First-principles data

## titanium disilicide (Fddd), substitutional N (N_Ti) in the off-centre configuration, a < b < c
PBEsol + defect scattering theory results
remark: not checked against measurements
direction-averaged residual resistivity per atomic percent in the dilute limit: 28.1 μΩ cm per at.%

## short-circuited Pt(001)/PbTiO$_3$(001)/Pt(001) capacitor with a tetragonal P4mm film, 17 cation planes thick, ending in PbO, fcc Pt strained to fit the film, abrupt single-domain model, with Sr in place of all the outermost cations at its top interface, at the bottom electrode
PBEsol on r2SCAN+rVV10 geometries results
remark: the same calculation in r2SCAN+rVV10 missed its lab check; carriers spilled into the film in r2SCAN+rVV10, so barriers and fields reflect a pinned band edge, not the interface; includes any change in the interface's bonding
n-type Schottky barrier for P away from the electrode relative to P toward it: 0.23 eV

## a Si dangling bond (backed by three O) near the interface of SiO2 on Si0.75Ge0.25(001) strained to Si, 3.6 Å into the amorphous SiO2 from interface 2, total charge 0, reaction: Si• + HF → Si-F + H
DFT-HSE06 results
remark: one path at one site in one model; the released atom ends up bonded, not free; not checked against measurements
activation barrier in the forward direction: 1.09 eV

## amorphous InGaZnO4, In atom (bonded to 6 O; 3.29 Å from the defect) at interstitial H (charge -1; as H on metal; nearest metals Ga at 1.7 Å, Zn at 1.7 Å, Ga at 3.0 Å, In at 3.3 Å and Ga at 3.4 Å)
DFT-r2SCAN results
remark: such values missed their lab check, which had only other elements; a learned potential made the glass; the structure isn't a minimum in HSE06; usually not the lowest form at this charge
¹¹⁵In NQCC (C_Q): 126 MHz
EFG asymmetry parameter η: 0.21

## gas-phase reaction Bi(OEt)3 → Bi(OEt)2 + OEt
a collision-limit estimate on PBE0-D3(BJ) results
remark: not checked against measurements
log₁₀ of the upper-bound high-pressure-limit rate coefficient in s⁻¹ at 200 °C: -8.3
log₁₀ of the upper-bound high-pressure-limit rate coefficient in s⁻¹ at 300 °C: -3.4
log₁₀ of the upper-bound high-pressure-limit rate coefficient in s⁻¹ at 400 °C: 0.0

## Ir_4/β-Si$_3$N$_4$(10$\bar{1}$0), NH$_2$ density 4.5 nm⁻², NH density 4.5 nm⁻², best structure from the search, no reaction with the substrate
HSE06+D3(BJ)//r2SCAN+rVV10 results
remark: the same calculation in r2SCAN+rVV10 missed its lab check; an atom lies within the surface; may include a change of the surface itself; rests on an intact structure that is metastable against reacting with the surface
energy gain per atom on clustering of isolated adatoms (positive if clustering is favourable): 1.68 eV

## tetragonal P42/nmc phase of ZrO$_2$ with 12.5% of its cations replaced by Ce atoms clustered on adjacent sites, Zr$_{28}$Ce$_4$O$_{64}$ supercell, zero stress
r2SCAN+rVV10 results
Q$_{Bader}$(Ce), mean: 2.41 e
Q$_{Bader}$(Zr), mean: 2.70 e
Q$_{Bader}$(O), mean: -1.33 e

## atomic H adsorbed on bare TiN(111), ending in Ti, adsorbate surface density 1.08 × 10¹⁸ m⁻²
r2SCAN+rVV10 results
remark: the slab's magnetism is unchecked; the slab's magnetism is probably much exaggerated
net QTAIM charge of the adsorbate: -0.73 e
Δφ upon adsorption: -0.02 eV
absolute Hirshfeld spin moment of the adsorbate: 0.02 Bohr magnetons